Calculated properties

Task: estimate the LDA result for a neutral Zr-site vacancy in tetragonal zirconium indium germanide Zr4InGe in P4/mcc, No. 124 (24-site supercell).
Answer: electronic DOS in a window of about ±0.4 eV centered on the Fermi energy 0.943 states/eV per atom

Task: estimate the HISS+SOC result for the (010) surface of Na2TlAs in P21/m (6.8 Å film).
Answer: theoretical Eg (direct) 1.201 eV

Q: What does r2SCAN give for a (110)-oriented surface of tetragonal MgSc3Fe2 intermetallic in P4/mmm, No. 123 (slab thickness = 11.0 Å)?
A: The net magnetic moment μ is 0.5 Bohr magnetons per atom.

Task: estimate the MACE-MPA-0 (machine-learned potential) result for a neutral vanadium antisite on the Nb site in monoclinic niobium vanadium carbide NbVC in C2/m, No. 12 (36-atom cell, chemical potentials of the pure elements).
Answer: ΔEf 0.0 eV

Q: What does vdW-DF2 give for a (11-20)-oriented surface of hexagonal yttrium fluoroselenide in P6_3/mmc, No. 194 (slab thickness = 5.9 Å)?
A: The E_vac − E_VBM is 6.2 eV.

Task: estimate the PBEsol result for a neutral S-site vacancy in orthorhombic Pb4SSe3 in Imm2, No. 44 (32-site supercell) (remark: doubtful: the k-mesh, or the interpolation on it, may be too coarse).
Answer: average outward displacement of the defect's nearest neighbors -0.047 angstrom and maximum change in position of a host atom 0.217 angstrom

Q: What does PBEsol+D3(BJ) give for a sheet of InGa3Se4 in P2/m (2 layers)?
A: The CBM depth below vacuum is 4.0 eV.

Task: estimate the r²SCAN+D3(BJ) result for trigonal hafnium zirconium tin selenide HfZrSn2Se8 in P-3m1, No. 164.
Answer: a-axis length 3.794 angstrom and c lattice constant 24.85 angstrom

Q: What does MACE-MPA-0 (machine-learned potential) give for NbInS2 in P-6m2?
A: The V/N is 21 Å^3/atom.

Q: What does PBEsol give for orthorhombic potassium lithium gallium phosphide K2LiGaP2 in Ibam, No. 72?
A: The V/N is 23 Å^3/atom.

Q: What does r²SCAN+rVV10 give for rhombohedral hafnium disulphide in R-3m, No. 166?
A: The theoretical Eg (direct) is 2.354 eV.

Task: estimate the EAM (force field) result for Co5CuAl6 in Cmmm (remark: without LO-TO splitting).
Answer: highest optical phonon frequency at Γ 333 1/cm

Task: estimate the mBEEF result for a (110)-oriented slab of Ca5ZnIn4 intermetallic (thickness ≈ 8 Å).
Answer: theoretical band gap 0.0 eV

Task: estimate the r²SCAN+rVV10 result for a 2D form of 14H-lead(II) iodide (3 monolayers).
Answer: E_vac − E_VBM 6.5 eV

Q: What does r²SCAN+D3(BJ) give for a 2D form of triclinic Bi3Sb3S4Te5 in P1, No. 1 (1 monolayer)?
A: The mean NN distance is 2.822 angstrom, the separation of the outermost nuclei along the surface normal is 7.277 angstrom, the a-axis length is 4.163 angstrom and the lattice parameter b is 21.62 angstrom.

Task: estimate the r2SCAN result for Sb substituting for Ge (8-fold site) in HfGe2 in C2/c (1 in 20).
Answer: electronic DOS in a window of about ±0.4 eV centered on the Fermi energy 0.309 states/eV per atom

Q: What does PBEsol give for a neutral Al-site vacancy in cubic chromium aluminum phosphide Cr6AlP in Pm-3, No. 200 (32-atom cell, chemical potentials of the pure elements)?
A: The ΔEf is 2.8 eV.

Q: What does r2SCAN give for Mo3VS6Se2 in P-6m2?
A: The largest on-site spin moment is 1.033 Bohr magnetons.

Task: estimate the revTPSS result for TaCu2Co3Al3 in Amm2.
Answer: electronic DOS in a window of about ±0.4 eV centered on the Fermi energy 0.630 states/eV per atom

Q: What does HSE06 give for S substituting for As in orthorhombic ZnSiPAs in I2_12_12_1, No. 24 (1 of 8 replaced)?
A: The theoretical max. energy gap near EF is 1.564 eV and the theoretical energy of the lowest unoccupied state relative to the highest occupied state is 0.000 eV.

Q: What does OFR2 give for Cd substituting for Al in monoclinic gallium aluminum nitride Ga2AlN3 in Cc, No. 9 (1 of 6 replaced) (remark: doubtful: it includes the strain energy of another functional's geometry)?
A: The substitutional energy is 5.7 eV.

Task: estimate the PBEsol result for tetragonal CrGeO4 in I4_1md, No. 109.
Answer: electronic DOS in a window of about ±0.4 eV centered on the Fermi energy 0.212 states/eV per atom, spin polarization near EF 99.67 % and largest on-site spin moment 1.771 Bohr magnetons

Task: estimate the r2SCAN result for Cl substituting for C in Ti3AlC in R-3m (1 in 7).
Answer: substitutional energy 2.8 eV

Task: estimate the r2SCAN result for a neutral Rh-site vacancy in tetragonal yttrium zinc rhodium germanide YZnRhGe2 in I-4m2, No. 119 (25-atom cell, chemical potentials of the pure elements).
Answer: ΔEf 1.4 eV